First-principles data

r²SCAN gives TlReO4 [P2_13] a magnetic moment of 0.00 μB per atom.
r²SCAN gives CsNbN2 [I-42d] a magnetic moment of 0.00 μB per atom.
r²SCAN predicts that Fe3AuN [Pm-3m] has a magnetic moment of 1.63 μB per atom.
r²SCAN gives K2MgZrO4 [C2/m] a magnetic moment of 0.00 μB per atom.
HSE06+D3 gives KLuZnS3 [Cmcm] a magnetic moment of 0.00 μB per atom.
PBEsol gives SrMg2Ga2 [I4/mmm] a magnetic moment of 0.00 μB per atom.
r2SCAN+rVV10 gives KBa4P3 [I4/mcm] a magnetic moment of 0.00 μB per atom.
r2SCAN+rVV10 predicts that NbS2Cl2 [Cmce] has a magnetic moment of 0.00 μB per atom.
PBE gives PaPtP [P-6m2] a magnetic moment of 0.00 μB per atom.
PBEsol gives CaCuO3 [Pm-3m] a magnetic moment of 0.00 μB per atom.
r2SCAN+rVV10 predicts that Tl5Se2I [I4/mcm] has a magnetic moment of 0.00 μB per atom.
r²SCAN predicts that ScTi2N3 [P-3m1] has a magnetic moment of 0.00 μB per atom.
HSE06 predicts that Cs2LaAcO4 [P-3m1] has a magnetic moment of 0.00 μB per atom.
r²SCAN predicts that Na2AgAsI6 [R-3] has a magnetic moment of 0.00 μB per atom.
r2SCAN+rVV10 predicts that CsRh(SeO4)2 [P-3] has a magnetic moment of 0.00 μB per atom.
r2SCAN+rVV10 predicts that VO(OH)2 [C2/c] has a magnetic moment of 0.00 μB per atom.
r2SCAN+rVV10 gives KCd4As3 [R-3m] a magnetic moment of 0.00 μB per atom.
r2SCAN+rVV10 gives Na5SnSb4 [P4/m] a magnetic moment of 0.00 μB per atom.
r2SCAN+rVV10 predicts that cubic K3AlF6 has a magnetic moment of 0.00 μB per atom.
r²SCAN predicts that Cs2AuCdSb [P6_3/mmc] has a magnetic moment of 0.00 μB per atom.
r2SCAN+rVV10 gives KAsS2 [Cc] a magnetic moment of 0.00 μB per atom.
r2SCAN+rVV10 predicts that Sr2Sb2O2Se3 [C2/m] has a magnetic moment of 0.00 μB per atom.
r²SCAN gives BiSbS2I2 [Pm] a magnetic moment of 0.00 μB per atom.
r2SCAN+rVV10 predicts that Zn7Se5Br4 [I-4m2] has a magnetic moment of 0.00 μB per atom.
r²SCAN gives NbNiSn [P6_3/mmc] a magnetic moment of 0.00 μB per atom.
rev-vdW-DF2 predicts that IrI2F2 [Cmmm] has a magnetic moment of 0.00 μB per atom.
r²SCAN predicts that Nb2MoAl [P42/mmc] has a magnetic moment of 0.00 μB per atom.
r²SCAN gives ZnF2 [Pbcn] a magnetic moment of 0.00 μB per atom.
r²SCAN gives KLaSiS4 [P2_1] a magnetic moment of 0.00 μB per atom.
r²SCAN predicts that OsRhIr6 [Fm-3m] has a magnetic moment of 0.00 μB per atom.
r²SCAN gives Cu5P2 [Ibam] a magnetic moment of 0.00 μB per atom.
r²SCAN predicts that Ba2SnBrF5 [P4mm] has a magnetic moment of 0.00 μB per atom.